Calculated properties

formula & space group & case & method & result \\
\hline
scheelite-type YVO$_{4}$ & - & yttrium-site indium (In$_{\mathrm{Y}}$), 1 out of 4 & DFT-PBEsol & substitution energy 6.22 eV \\
GaAl$_{4}$P$_{4}$As & Cm & (010)-oriented surface, film thickness 7.8 Å & TM & electron affinity 4.29 eV \\